Hf2MoN3 in P-3m1 by DFT-PBEsol => mean density of states in a window of roughly ±0.2 eV centred on E_F 0.438 states/eV per atom
Ag₃AuCu₂Sn₂ in Amm2, P = 5 GPa by DFT-PBEsol => mean density of states in a window of roughly ±0.2 eV centred on E_F 0.261 states/eV per atom
bcc iron in Im-3m by WC+SOC => mean density of states in a window of roughly ±0.2 eV centred on E_F 0.970 states/eV per atom, mean magnitude of the group velocity on the Fermi surface 3.849 10⁵ m/s, largest atomic spin magnetic moment 2.205 μB [observed: ordered moment = 2.2 μB (bcc, for Fe, 0 K, neutron diffraction)]
ordered Si₀.₅Ge₀.₃Sn₀.₂ in R3m, uniaxial ε_[0001] = +2.4%, ε_⊥ = 0 by optB86b-vdW => mean density of states in a window of roughly ±0.2 eV centred on E_F 0.049 states/eV per atom
Bi₃Sb₂Te₅ in R-3m, uniaxial strain ∥ [0001]: +2% by DFT-PBEsol => mean density of states in a window of roughly ±0.2 eV centred on E_F 0.582 states/eV per atom, strain energy 1.131 meV atom⁻¹, uniaxial stress σ (positive in tension) 0.422 GPa
Ba2TiMnO6 in P4/mmm by DFT-PBEsol (remark: not the ground state; doubtful) => mean density of states in a window of roughly ±0.2 eV centred on E_F 0.233 states/eV per atom, near-E_F spin polarization 91.81 %
MoSiC₂ in P3m1, (0001) biaxial strain, ε = -0.75% by DFT-PBE => mean density of states in a window of roughly ±0.2 eV centred on E_F 0.439 states/eV per atom, strain energy 1.630 meV atom⁻¹, average in-plane normal stress (+ tensile, − compressive) -2.980 GPa
BeSiP2 in P-6m2 by DFT (r2SCAN) => mean density of states in a window of roughly ±0.2 eV centred on E_F 0.416 states/eV per atom, mean magnitude of the group velocity on the Fermi surface 6.745 10⁵ m/s
Nb₃Ni₃SnGeSi₂ in Pm by rev-vdW-DF2 => mean density of states in a window of roughly ±0.2 eV centred on E_F 0.617 states/eV per atom
CuBiO2 in R-3m by DFT-PBEsol (remark: doubtful) => mean density of states in a window of roughly ±0.2 eV centred on E_F 0.143 states/eV per atom
RhCu3 in Cmme, at 6 GPa by BLYP => mean density of states in a window of roughly ±0.2 eV centred on E_F 0.737 states/eV per atom
Nb₂WCN₂ in P3m1, uniaxial strain ∥ [0001]: -0.8% by DFT-PBEsol => mean density of states in a window of roughly ±0.2 eV centred on E_F 0.206 states/eV per atom
bcc tantalum metal by TPSS => mean density of states in a window of roughly ±0.2 eV centred on E_F 1.311 states/eV per atom, mean magnitude of the group velocity on the Fermi surface 6.032 10⁵ m/s, shear modulus (VRH average) 77.32 GPa, isotropic Young's modulus in the Voigt–Reuss–Hill (VRH) scheme 206.5 GPa, elastic constant C11 290.1 GPa, elastic constant C12 168.3 GPa [observed: shear modulus = 69.2 GPa (bcc, polycrystal, 298 K), Young's modulus = 186 GPa (wire), C11 = 267 GPa (single crystal, 300 K), C12 = 156 GPa (bcc)]
CoFe in R-3m, started as R-3m by DFT-PBE => mean density of states in a window of roughly ±0.2 eV centred on E_F 1.047 states/eV per atom, near-E_F spin polarization -62.24 %, largest atomic spin magnetic moment 2.501 μB [observed: Fe0.5Co0.5 (alloy): ordered moment = 2.9 μB (for Fe, neutron diffraction)]
PbCdSSe in Pmm2 by DFT-PBEsol => mean density of states in a window of roughly ±0.2 eV centred on E_F 0.106 states/eV per atom
Nb₄TaC₂N₃ in P-6m2 by DFT-PBE => mean density of states in a window of roughly ±0.2 eV centred on E_F 0.423 states/eV per atom
NaCuSc₂Te₄ in P4/mmm by DFT-PBEsol => mean density of states in a window of roughly ±0.2 eV centred on E_F 0.277 states/eV per atom
PtIr₂Al₆ in Pmmm, (001) biaxial strain, ε = +0.5% by DFT-PBEsol => mean density of states in a window of roughly ±0.2 eV centred on E_F 0.403 states/eV per atom, strain energy 1.018 meV atom⁻¹, average in-plane normal stress (+ tensile, − compressive) 1.789 GPa
PbSiGe₂ in P-4m2, at the lattice parameters of SnSiGe₂ by WC (remark: doubtful) => mean density of states in a window of roughly ±0.2 eV centred on E_F 0.090 states/eV per atom
GeTeSe4 in Cmmm by DFT-PBEsol => mean density of states in a window of roughly ±0.2 eV centred on E_F 0.624 states/eV per atom
cubic ETO by r2SCAN+rVV10 (remark: doubtful) => mean density of states in a window of roughly ±0.2 eV centred on E_F 0.706 states/eV per atom, near-E_F spin polarization 74.79 %
SrTaNb₂O₆ in Amm2, (100) biaxial strain, ε = -1% by DFT (LDA) => mean density of states in a window of roughly ±0.2 eV centred on E_F 0.394 states/eV per atom, strain energy 3.324 meV atom⁻¹, average in-plane normal stress (+ tensile, − compressive) -3.894 GPa
La₂Ni₂I in P-6m2 by revPBE => mean density of states in a window of roughly ±0.2 eV centred on E_F 0.922 states/eV per atom
Nb2AgCu in P4mm by AM05 => mean density of states in a window of roughly ±0.2 eV centred on E_F 0.869 states/eV per atom, mean magnitude of the group velocity on the Fermi surface 3.517 10⁵ m/s
CrNbN₂ in P-6m2 by DFT (r2SCAN) (remark: not the ground state) => mean density of states in a window of roughly ±0.2 eV centred on E_F 0.574 states/eV per atom, mean magnitude of the group velocity on the Fermi surface 2.709 10⁵ m/s, near-E_F spin polarization 24.26 %, largest atomic spin magnetic moment 1.658 μB
Nb₄CN₃ in Cmmm, +4.5% shear deformation between [001] and [100] by DFT-PBE => mean density of states in a window of roughly ±0.2 eV centred on E_F 0.414 states/eV per atom, strain energy 15.47 meV atom⁻¹, τ_shear 9.931 GPa
ordered Ta₀.₅Nb₀.₅Al₃ in P4/mmm, (001) biaxial strain, ε = +0.5% by DFT-PBEsol => mean density of states in a window of roughly ±0.2 eV centred on E_F 0.134 states/eV per atom, strain energy 0.758 meV atom⁻¹, average in-plane normal stress (+ tensile, − compressive) 1.647 GPa
CrFeHgZn in P4mm by DFT-PBEsol (remark: not the ground state) => mean density of states in a window of roughly ±0.2 eV centred on E_F 0.816 states/eV per atom, mean magnitude of the group velocity on the Fermi surface 2.027 10⁵ m/s, near-E_F spin polarization -53.30 %, largest atomic spin magnetic moment 2.856 μB
La₃Tl in Pm-3m, (001) biaxial strain, ε = +1% by DFT-PBEsol => mean density of states in a window of roughly ±0.2 eV centred on E_F 1.381 states/eV per atom, strain energy 0.954 meV atom⁻¹, average in-plane normal stress (+ tensile, − compressive) 0.526 GPa
AlInNSb in Pmm2 by DFT-PBE => mean density of states in a window of roughly ±0.2 eV centred on E_F 0.314 states/eV per atom, mean magnitude of the group velocity on the Fermi surface 7.251 10⁵ m/s
CdSnO₂ in P4/nmm, P = 1.5 GPa by SCAN => mean density of states in a window of roughly ±0.2 eV centred on E_F 0.170 states/eV per atom
VAl₃ (vanadium trialuminide) in I4/mmm, at the lattice parameters of TaAl₃ by DFT-PBE => mean density of states in a window of roughly ±0.2 eV centred on E_F 0.237 states/eV per atom, mean magnitude of the group velocity on the Fermi surface 2.040 10⁵ m/s